CuAu-ordered AlGaAs2 (space group P-4m2, no. 115) | MACE-MPA-0 (machine-learned potential) | ΔE_mix vs. F-43m AlAs and F-43m GaAs -2.031 meV per atom